compound	system	functional	smallest eigenvalue of the on-site force-constant matrix of B [eV/Å²]	on-site force constant of B along the intermediate principal axis [eV/Å²]	on-site spring constant k_max of boron in the direction of greatest stiffness [eV/Å²]
cubic indium sesquioxide	point defect B_O, +5 charge state, B relaxes to an interstitial-like position next to the vacated site	hybrid DFT (HSE06)	28.3	31.7	35.5